DFT results

Task: estimate the PBEsol (partly with r²SCAN force constants) + T-matrix and Boltzmann transport result for a Cd dopant on a Si site (CdSi) in 4H-silicon carbide (4H, hex. Si site, net charge -2, 1E+20 defects/cc, excl. free-carrier scattering, orientation avg.) (remark: the same calculation in r2SCAN missed its lab check on dopants that give free carriers; the defect's scattering is probably a little low; from a small supercell, whose images affect the defect strongly).
Answer: lattice thermal conductivity (LTC) at T = 200 K 227 W/(m K), lattice thermal conductivity (LTC) at T = 400 K 117 W/(m K) and lattice thermal conductivity (LTC) at T = 600 K 82.3 W/(m K)

Q: What does LAK on r²SCAN geometries give for an O atom (bonded to 2 In, 1 Ga and 1 Zn; 2.95 Å from the defect) at interstitial H (charge +1; as a hydroxyl; nearest metals Ga at 2.5 Å, Zn at 2.7 Å, Zn at 2.7 Å, In at 2.8 Å and Zn at 2.8 Å) in amorphous InGaZnO4 cooled from the melt at 3 K/ps (remark: such values missed their lab check; a learned potential made the glass)?
A: The electric quadrupole coupling constant C_Q of the O-17 nucleus is 3.96 MHz.

Q: What does HSE06 hybrid DFT give for a H interstitial next to a F interstitial (H_i–F_i) in alpha-quartz silica (lowest-energy configuration for each charge state) (remark: the pair may not be bound; not checked against measurements)?
A: The Ω_rel for q = -2 with EF at the valence-band maximum is 24.4 Å³, the trace of the relaxation volume tensor for q = -2, EF at the CBM is -9.3 Å³, the biaxial strain coefficient of the formation energy ((001) plane, tensile strain positive) in charge state -2, Fermi energy at the valence-band maximum is -80 meV/%, the lowest slope of formation energy vs. tensile strain among defect orientations, uniaxial stress along [100], charge -2, Fermi level at the valence band maximum is -46 meV/% and the max. dE_f/dε over orientations (uniaxial stress ∥ [100], tensile ε > 0, q = -2, EF = E_VBM) is -26 meV/%.

Q: What does r2SCAN meta-GGA give for interfacial S in the Rh(111)/SiO2(0001) coincidence interface (crystalline SiO2, α-quartz structure, O-terminated) (solute on the most open Rh site, one per 0.81 nm², 13:4 cell match, 13.9° rotation, SiO2 strain -1.5% and -1.5%) (remark: not checked against measurements; an idealized interface, with no sites tried inside the SiO2)?
A: The impurity segregation energy with respect to the substitutional position in bulk Rh (negative = attractive) is -1.95 eV.

Q: What does PBEsol + Boltzmann transport give for NiAs-type IrSn (remark: the same calculation in r2SCAN missed its lab check)?
A: The electron mean free path in the a direction at 295 K, as the ρλ product over the electron-phonon resistivity is 12.8 nm, the phonon-limited electron mean free path at 295 K along the c axis, calculated as ρλ divided by the phonon-limited resistivity is 8.41 nm, the current-weighted average electronic mean free path in the a direction at 295 K is 13.4 nm and the current-weighted electron mean free path along the c axis at 295 K is 10.5 nm.

Q: What does r2SCAN meta-GGA give for gadolinium and tantalum co-doped tetragonal-phase HfO2 (P42/nmc), at 6.25% and 6.25% of cation sites, respectively (fully relaxed, single Hf28Gd2Ta2O64 SQS) (remark: the same calculation in r2SCAN+rVV10 missed its lab check; the tetragonal cell is distorted, and is tetragonal only on average; functionals disagree widely)?
A: The average low-frequency dielectric constant at constant strain is 59.7, the ε_min^S (static, smallest principal value) is 20.2, the middle principal static relative permittivity at fixed strain is 54.6 and the greatest principal value of the static relative permittivity tensor at zero strain change is 104.3.

Q: What does HSE06 hybrid DFT give for migration of the N interstitial in anatase (titanium dioxide) (path: the lowest for long-range travel, charge +3) (remark: not checked against measurements)?
A: The migration barrier is 1.73 eV, the ΔVm (> 0 if the migration barrier rises under compression) is -0.2 Å³, the strain derivative of the migration barrier for biaxial strain in the (001) plane (tensile positive) is 49 meV/%, the lowest (signed) strain coefficient of the migration energy among orientations, under uniaxial tension along [100] is 8 meV/% and the highest change in migration barrier per unit tensile strain over all orientations, uniaxial stress along [100] is 31 meV/%.

Task: estimate the LAK + Landauer transport result for the asymmetric 44.4° grain boundary (1 -11 5)/(-1 -1 1) (Σ21) in CsCl-type RuAl (remark: the same calculation in r2SCAN missed its lab check on pure metals' clean boundaries; a form of nearly equal energy has another resistance; may not be converged).
Answer: area-normalized resistance 1.59 fΩ m², mean reflection coefficient for electrons arriving from the (1 -11 5) grain 67.7 %, mean reflection coefficient for electrons arriving from the (-1 -1 1) grain 68.9 % and Landauer conductance per unit area 0.4290 ×10¹⁵ S/m²

Task: estimate the rev-vdW-DF2 result for Ta(NMe2)5 adsorbed on Mo(110), with half a layer of O in threefold hollows (2×1) (0.89 intact molecules per nm²) (remark: not checked against measurements; at best metastable, as a reacted form is lower in r2SCAN+rVV10).
Answer: adsorption energy, negative when adsorption is favourable -1.21 eV

Q: What does HSE06 hybrid DFT give for beta-LiAl (Fd-3m) (remark: not checked against measurements)?
A: The spin-summed Fermi surface area is 5.92 Å⁻², the ⟨vF⟩ is 5.55 ×10⁵ m/s and the density of states at the Fermi level is 0.144 states/(eV atom).

Q: What does r2SCAN meta-GGA give for fcc-Rh(111)/H/fcc-Rh(111) with an interfacial H areal density of 3.6 nm⁻² (from bottom to top, no twist between close-packed directions, aligned leads) (remark: an idealized interface)?
A: The mean net atomic charge of interlayer H (Bader analysis) is -0.10 e and the shortest H–Rh interatomic distance is 1.93 Å.

Q: What does BEEF-vdW + harmonic transition-state theory on rescaled rev-vdW-DF2 geometries and vibrations give for outward hopping of atomic H at the Ru(10-10) facet (1.4 H atoms per nm², from the lowest-energy site 2.15–4.3 Å below the surface to the lowest-energy site up to 2.15 Å below it, without tunneling)?
A: The log10 of the rate coefficient in 1/s at 200 °C is 5.1, the log10 of the rate coefficient in 1/s at 300 °C is 6.5 and the log10 of the rate coefficient in 1/s at 400 °C is 7.4.

Task: estimate the B3LYP-D4/C-PCM result for acid hydrolysis of the Ge–F bond in Ge(OH)3-F by aqueous H3O⁺ (3 additional explicit water molecules, 1 M etchant, associative mechanism) (remark: this method missed its lab check; probably too high, as the hydronium must stay beside the bond).
Answer: ΔG at 25 °C from the lower to the upper of the two points defining the ωB97M-V barrier 64.6 kJ mol⁻¹

Task: estimate the GGA-PBEsol result for cation-deficient wurtzite Al0.75Sc0.25N with 2.08% of cation sites vacant to compensate Zr on 6.25% of cation sites ((0001) film, +3% epitaxial strain, one Al32Sc12Zr3N48 SQS supercell, single-domain state) (remark: the same calculation in r2SCAN+rVV10 missed its lab check; functionals disagree widely).
Answer: d33,eff of a clamped film along the film normal 30.41 pm/V

Task: estimate the r²SCAN+rVV10 result for anatase TiO2 with 4 F for O and 1 Ti vacancy in 8 formula units (lowest arrangement found, stress-free, space group P2, the ideal anatase cell's axes a ≤ b) (remark: this method missed its lab check).
Answer: polar soft-mode frequency ωSM along a 75 cm⁻¹, frequency of the b-polarised soft phonon 75 cm⁻¹, ω_soft (E ∥ c) 351 cm⁻¹, soft-mode fraction of the ionic dielectric constant along a 0.10, relative contribution of the soft mode to the lattice dielectric constant along b 0.10 and relative weight of the soft mode in the phonon part of the permittivity (E ∥ c) 0.13

Task: estimate the ωB97X-D3(BJ) result for gaseous Ta(NtBu)Br⁻ (doublet, anion of: bromo(tert-butylimido)tantalum).
Answer: ZPE 3.447 eV

Q: What does r²SCAN+rVV10 give for the reaction H* + Cl* → HCl(g) (recombinative desorption) at neighbouring atoms of two dimers in one row (Si-H and Ge-Cl) on otherwise H-covered Si(001)-2×1 (2.36 nm² cell) (remark: not checked against measurements)?
A: The reaction energy including product desorption is 2.68 eV, the pre-desorption reaction energy (to adsorbed products) is 2.66 eV and the E_des (product) is 0.02 eV.

Task: estimate the ωB97X-D3(BJ) result for gaseous CClI2 (name: chlorodiiodomethyl radical).
Answer: internuclear separation R(C–Cl) 1.694 Å, C–I distance (center to ligand) 2.044 Å, ∠Cl–C–I 119 degrees and angle between two C–I bonds 120 degrees

Q: What does ωB97M-V//ωB97X-D3(BJ) give for the pre-reaction complex of the gas-phase addition MoOF4 + CH3OH → Mo(CH3O)(OH)F4 (singlet spin state) (remark: not checked against measurements)?
A: The ΔH_298 with respect to the isolated reactants is -31.7 kJ mol⁻¹.

Q: What does r2SCAN meta-GGA give for a-InGaZnO (In:Ga:Zn = 2:1:3) with one O atom replaced by F (site: O, original bond lengths: O–Zn 1.98 and 2.02 Å, O–In 2.07 and 2.23 Å) (remark: a learned potential made the glass; not checked against measurements; one site in one model; in a larger cell the conduction band may take its electrons; includes a lasting rearrangement of the glass)?
A: The transition level ε(+/−) measured down from the CBM is -1.48 eV.

Task: estimate the rev-vdW-DF2 result for In in place of one Co atom 0.1 Å below the Co/Si-terminated CoSi(100) surface (In relaxes off the site) (remark: this method missed its lab check on pure metals; the clean slab may be magnetic).
Answer: reaction energy for substituting In for Co, consuming InH3(g) and releasing 3/2 H2(g) and ferromagnetic Co(s) -1.73 eV

Q: What does HSE06 on r²SCAN+rVV10 geometries give for an unsupported (100) nanosheet comprising 6 cationic layers of orthorhombic Pca21-ZrO2 (polar axis [001], HF-covered surfaces (2 HF/26 Å² each)) (remark: not checked against measurements; sensitive to the arrangement of H; the k-mesh can miss a band edge)?
A: The ionisation energy (mean of both faces) is 8.52 eV, the depth of the conduction band minimum below the vacuum level, averaged over both faces is 2.91 eV and the theoretical bandgap energy (counting any surface states) is 5.61 eV.

Task: estimate the r2SCAN meta-GGA result for a C dopant on a Si site next to a B dopant on a Si site (CSi–BSi) in beta-silicon nitride (P6_3/m) (charge +1, Cs symmetry, atom: the defect's C, with 3 N as neighbours) (remark: further local modes may be missing).
Answer: single-atom spring constant k_max along the stiffest direction with all other atoms clamped 52.7 eV/Å², intermediate principal value of the onsite force-constant tensor Φii (all other atoms clamped) 47.5 eV/Å² and minimum principal value of the onsite force-constant tensor Φii (all other atoms clamped) 20.2 eV/Å²

Q: What does binary-encounter-Bethe (BEB) theory on Hartree-Fock orbitals with an ωB97M-V threshold give for gaseous CF3O (name: trifluoromethoxy radical) (remark: not checked against measurements)?
A: The total EI cross section (200 eV) is 4.96 Å², the total EI cross section (500 eV) is 3.38 Å² and the total EI cross section (1000 eV) is 2.18 Å².